DFT results

| crystal | space group | case | functional | remark | result |
|---|---|---|---|---|---|
| InGaZnO4 | P2/m | Li on Zn's site, Ga and Zn ordered in rows, charge -1, Cs symmetry, atom: the defect's Li, with 4 O as neighbours | RPBE at r²SCAN's lattice | - | largest wavenumber from the one-atom partial Hessian (rest of the lattice frozen) 474 cm^-1 |
| β-gallium(III) oxide | #12 | Be(Ga)–C(O) center, charge +1, at a 4-fold site of Ga, 4-fold site of Ga and a 3-fold site of O, C1 symmetry, atom: the defect's C, with 1 O, 1 Be and 1 Ga as neighbours | DFT-r2SCAN | - | largest wavenumber from the one-atom partial Hessian (rest of the lattice frozen) 1119 cm^-1; middle principal Einstein frequency of the atom with the rest of the lattice held fixed 790 cm^-1; lowest vibrational wavenumber from the single-atom partial Hessian (all other atoms frozen) 467 cm^-1 |
| diamond (carbon) | - | Mg(C)–C(i) center, charge -1, C1 but nearly Cs symmetry, atom: the defect's C, with 4 C and 1 Mg as neighbours | DFT-r2SCAN | - | largest wavenumber from the one-atom partial Hessian (rest of the lattice frozen) 1129 cm^-1; middle principal Einstein frequency of the atom with the rest of the lattice held fixed 962 cm^-1; lowest vibrational wavenumber from the single-atom partial Hessian (all other atoms frozen) 918 cm^-1 |
| hexagonal gallium nitride | - | Be(Ga)–Mn(Ga) center, charge +1, Cs symmetry, atom: the defect's Be, with 3 N as neighbours | DFT-r2SCAN | - | largest wavenumber from the one-atom partial Hessian (rest of the lattice frozen) 629 cm^-1; middle principal Einstein frequency of the atom with the rest of the lattice held fixed 619 cm^-1; lowest vibrational wavenumber from the single-atom partial Hessian (all other atoms frozen) 396 cm^-1 |
| cubic gallium phosphide | - | Si(Ga)–Zn(Ga) center, charge 0, Cs symmetry, atom: the defect's Si, with 4 P as neighbours | DFT-r2SCAN | - | largest wavenumber from the one-atom partial Hessian (rest of the lattice frozen) 380 cm^-1; middle principal Einstein frequency of the atom with the rest of the lattice held fixed 366 cm^-1; lowest vibrational wavenumber from the single-atom partial Hessian (all other atoms frozen) 364 cm^-1 |
| CuAu-I ordered In0.5Ga0.5As | - | Si(Ga), In and Ga in alternate (001) planes (the real alloy is mostly random), charge +1, D2d symmetry, atom: the defect's Si, with 4 As as neighbours | DFT-r2SCAN | - | largest wavenumber from the one-atom partial Hessian (rest of the lattice frozen) 326 cm^-1; middle principal Einstein frequency of the atom with the rest of the lattice held fixed 326 cm^-1; lowest vibrational wavenumber from the single-atom partial Hessian (all other atoms frozen) 320 cm^-1 |
| ZB gallium arsenide | - | Ga(As)–S(As) center, charge -1, Cs symmetry, atom: the defect's S, with 4 Ga as neighbours | PBEsol at r²SCAN's lattice | - | highest single-atom vibrational wavenumber in a 64-site cell with one k-point and all other atoms frozen 246 cm^-1 |
| 4H-SiC | P63mc | F on C's site next to Si on C's site, 4H polytype, charge -1, C1 symmetry, atom: the defect's F, with 1 Si as neighbours | RPBE at r²SCAN's lattice | the structure may be metastable in r2SCAN | largest wavenumber from the one-atom partial Hessian (rest of the lattice frozen) 651 cm^-1 |
| corundum (aluminum oxide) | - | Ga(Al)–N(O) center, charge +2, C1 symmetry, atom: the defect's N, with 1 O and 3 Al as neighbours | RPBE at r²SCAN's lattice | - | largest wavenumber from the one-atom partial Hessian (rest of the lattice frozen) 689 cm^-1 |
| argutite (germania) | - | Si(Ge)–V(Ge) center, charge -2, C1 symmetry, atom: the defect's Si, with 6 O as neighbours | HSE06 at r²SCAN's lattice | - | largest wavenumber from the one-atom partial Hessian (rest of the lattice frozen) 555 cm^-1 |
| wurtzite zinc oxide | - | Ag(Zn)–N(O) center, charge +2, C1 but nearly Cs symmetry, atom: the defect's N, with 1 O, 1 Zn and 1 Ag as neighbours | DFT-r2SCAN | - | largest wavenumber from the one-atom partial Hessian (rest of the lattice frozen) 993 cm^-1; middle principal Einstein frequency of the atom with the rest of the lattice held fixed 482 cm^-1; lowest vibrational wavenumber from the single-atom partial Hessian (all other atoms frozen) 186 cm^-1 |
| diamond cubic silicon | - | S(Si), charge +2, Td symmetry, atom: the defect's S, with 4 Si as neighbours | HSE06 at r²SCAN's lattice | - | highest single-atom vibrational wavenumber in a 64-site cell with one k-point and all other atoms frozen 250 cm^-1 |